{"compound": "low-density a-InGaZnO4 (ρ = 5.53 g/cm³)", "system": "O atom (bonded to 2 In, 1 Ga and 1 Zn at 1.88 to 2.35 Å), undefected host, quenched structure no. 7", "method": "LAK on r2SCAN geometries", "remark": "such values missed their lab check; a learned potential made the glass", "quadrupole coupling C_Q of ¹⁷O [MHz]": -2.53}